Computed values

Compound; Symmetry; Theory; Remark; Magnetic moment [μB/atom]; lab value
Co2CuGe3; Pnma; r2SCAN; -; 0.0; -
HoTi2Al; I4/mmm; r2SCAN; "4f moments left out; the magnetic order is undecided"; 0.1; -
CuMnRhO4; Imma; HSE06+D3; -; 0.4; CuMnRhO4 (spinel, Fd-3m): saturation moment per atom 0.336 μB (4.2 K)
Ba₂Au; P4/nmm, no. 129; r2SCAN; -; 0.0; -
NiGa₃O₃; P321, no. 150; r2SCAN; the magnetic order is undecided; 0.0; -
SrFe₂O₅; Pbam, no. 55; r2SCAN+U; -; 0.0; -
GaMoTe₂; P1, no. 1; r2SCAN+rVV10; -; 0.0; -
BaTiP₂; P4/nmm, no. 129; r2SCAN; -; 0.0; -
BaCo₄N₂; Immm, no. 71; r2SCAN; -; 0.0; -
ZrTa₂N₂; P6₃/mmc, no. 194; PBEsol; -; 0.0; -
Mg₂CrAu; P4/mmm, no. 123; r2SCAN; -; 0.1; -
V₂MoO₇; P-1, no. 2; r2SCAN+U+rVV10; -; 0.0; -